{"compound": "Pd3CdH", "space_group": "Pm-3m", "system": "(100) surface", "method": "r2SCAN", "specific surface energy [J/m²]": 1.31}
{"compound": "TmRhO3", "space_group": "Pnma, No. 62", "system": "(121) facet", "method": "r2SCAN+rVV10", "specific surface energy [J/m²]": 2.16}
{"compound": "Sr2Pd2Ge", "space_group": "Fdd2, No. 43", "system": "(110) facet", "method": "r2SCAN", "specific surface energy [J/m²]": 0.87}
{"compound": "Zr2Co3Ge4", "space_group": "Cmce, No. 64", "system": "(111) facet", "method": "r2SCAN", "specific surface energy [J/m²]": 1.55}